{"compound": "InGaZnO4 (amorphous, low density, 5.53 g/cm³)", "system": "O atom (neighbours Zn at 1.90 Å (which has 4 O), Ga at 1.95 Å (5 O), Zn at 1.98 Å (4 O), In at 2.32 Å (6 O)), defect-free, quenched sample 1", "method": "LAK ΔSCF on r2SCAN geometries", "remark": "not checked against measurements; a learned potential made the glass", "ΔEB(O 1s) with respect to the pristine-film O average [eV]": 0.37}
{"compound": "dried amorphous SiO2, with strained, exposed Si and 1.4 free OH per nm²", "system": "O atom (bonded to C and Si) of intact adsorbed Si(nPr)(OMe)3, coverage 0.69 per nm²", "method": "r2SCAN ΔSCF on r2SCAN+rVV10 geometries", "remark": "not checked against measurements; one small patch, and a learned potential made the glass; the surface is metastable, as it has a lower form", "core-level O 1s binding-energy shift (relative to O bonded to C and Si in gaseous Si(nPr)(OMe)3) [eV]": 0.70, "initial-state part of the O 1s shift (relative to O bonded to C and Si in gaseous Si(nPr)(OMe)3) [eV]": 1.44, "final-state (screening) part of the O 1s shift (relative to O bonded to C and Si in gaseous Si(nPr)(OMe)3) [eV]": -0.74}
{"compound": "monoclinic HfO2", "space_group": "P21/c", "system": "F on O's site, charge +1, on the O site with 3 Hf at 2.04 to 2.14 Å, atom: O with 4 Hf at 2.10 to 2.29 Å, 4.2 Å from the defect", "method": "HSE06 ΔSCF on r2SCAN geometries", "remark": "such values missed their lab check", "ΔEB(O 1s) relative to the same site in the perfect lattice [eV]": 0.46, "O 1s XPS chemical shift vs. the mean of all oxygen sites in the defect-free crystal [eV]": 0.72}
{"compound": "monoclinic HfO2(001) on amorphous SiO2", "system": "O atom (bonded to 2 Hf at 1.93 to 1.96 Å with an angle of 121°; 5.2 Å from the defect's centre; 0.3 Å into the monoclinic HfO2 from the interface) at interstitial H (charge -1; 1.3 Å into the amorphous SiO2 from the interface) in a stack", "method": "PBEsol ΔSCF on HSE06 geometries", "remark": "atoms' shifts narrowly missed their lab check; one small model of the interface", "defect-induced shift in the O 1s binding energy of the same atom [eV]": -0.17, "O 1s chemical shift due to initial-state effects, relative to the same atom in the defect-free system [eV]": -0.18, "final-state relaxation contribution to the O 1s BE shift vs. the same atom with no defect [eV]": 0.01}
{"compound": "amorphous InZnO_x (In/Zn = 1/3)", "system": "O atom (neighbours Zn at 1.95 Å (which has 4 O), Zn at 1.98 Å (4 O), In at 2.19 Å (6 O), Zn at 2.30 Å (4 O); 2.65 Å from the defect) at interstitial H (charge -1; as H on metal; nearest metals Zn at 1.6 Å, Zn at 1.8 Å, Zn at 1.8 Å, Zn at 2.5 Å and Zn at 3.3 Å)", "method": "r2SCAN ΔSCF", "remark": "not checked against measurements; a learned potential made the glass; usually not the lowest form at this charge; without the cell's charged background, about 0.2 eV higher per unit of positive charge", "ΔEB(O 1s) with respect to the pristine-film O average [eV]": -0.73}
{"compound": "Si(001)/SiO2/HfO2 stack", "system": "O atom (bonded to 2 Si at 1.64 to 1.68 Å with an angle of 126°; 2.7 Å from the defect's centre; 1.8 Å into the amorphous SiO2 from the SiO2/HfO2 interface nearest the channel's lower face) at an O vacancy (charge 0; 1.3 Å into the amorphous SiO2 from the Si/SiO2 interface at the channel's lower face) in a stack", "method": "PBEsol ΔSCF on HSE06 geometries", "remark": "atoms' shifts narrowly missed their lab check; one small model of the interface", "O 1s binding energy shift with respect to the average peak position within the amorphous SiO2 on top of the channel without the defect [eV]": -0.18, "initial-state part of the O 1s shift (relative to the mean line inside the amorphous SiO2 on the channel's upper face without the defect) [eV]": 0.28, "final-state (screening) part of the O 1s shift (relative to the mean line inside the amorphous SiO2 on the channel's upper face without the defect) [eV]": -0.46}
{"compound": "In-Ga-Zn oxide (amorphous, 4:2:3 metal atomic ratio)", "system": "O atom (of a hydroxyl; neighbours In at 2.11 Å (which has 6 O), Zn at 2.17 Å (5 O), In at 2.27 Å (6 O); H at 1.003 Å; 1.0 Å from the defect) at interstitial H (charge -1; as a hydroxyl; nearest metals In at 2.6 Å, In at 2.8 Å, Zn at 2.8 Å, In at 2.9 Å and Zn at 3.0 Å)", "method": "r2SCAN ΔSCF", "remark": "a learned potential made the glass; it may ionize in a larger cell; metals trap two of the electrons, and in HSE06 such forms are almost never as stable as charge +1; without the cell's charged background, about 0.2 eV higher per unit of positive charge", "ΔEB(O 1s) with respect to the pristine-film O average [eV]": 0.53}
{"compound": "nitrided SiO2 on (110) silicon", "system": "O atom (bonded to 2 Si at 1.62 to 1.66 Å with an angle of 145°; 3.4 Å from the defect's centre; 0.5 Å into the amorphous SiO2 from the interface) at a Si dangling bond (backed by three Si, a centre of the Pb family) (charge 0; spin moment 1 μB; 1.0 Å into the Si from the interface) in a stack", "method": "PBEsol ΔSCF on HSE06 geometries", "remark": "atoms' shifts narrowly missed their lab check; one small model of the interface; the mean of any spin-split line", "defect-induced shift in the O 1s binding energy of the same atom [eV]": -0.01}